Calculated properties

We ran r²SCAN + transition-state theory with r²SCAN vibrations on hexagonal Al<sub>5</sub>W (P6<sub>3</sub>22) (stoichiometric composition) (remark: this method missed its lab check on diffusion in compounds; a lower path may exist) and found that its local Arrhenius slope −k<sub>B</sub> ∂ln D/∂(1/T) at 300 °C for net-transport, non-tracer D of Al along c is 2.33 eV, its log10 of the mass-transport (non-tracer) diffusion coefficient of Al along the c axis in cm²/s at 100 °C is -32.5, its log10 of the mass-transport (non-tracer) diffusion coefficient of Al along the c axis in cm²/s at 300 °C is -21.6, its log10 of the mass-transport (non-tracer) diffusion coefficient of Al along the c axis in cm²/s at 400 °C is -18.5, its pre-exponential factor of the net-transport (non-tracer) diffusion coefficient of Al along the c axis is 0.08 cm²/s and its activation volume for net-transport (non-tracer) diffusion of Al along the c axis is 0.88 atomic volumes.